{"compound": "monoclinic HfO2", "space_group": "P21/c", "system": "Nb on Hf's site next to interstitial F, charge -2, spin 1, about C1 symmetry, nucleus: O with 3 Hf at 2.14 to 2.25 Å and 1 Nb at 2.19 Å, 2.19 Å from the atom with the most spin", "method": "HSE06", "principal component of A(¹⁷O) with the smallest absolute value [MHz]": 0.24, "principal component of A(¹⁷O) with the second-largest magnitude [MHz]": -2.68, "oxygen-17 hyperfine interaction tensor eigenvalue farthest from zero [MHz]": 4.88, "core-polarisation term of the isotropic ¹⁷O HFCC [MHz]": 1.23}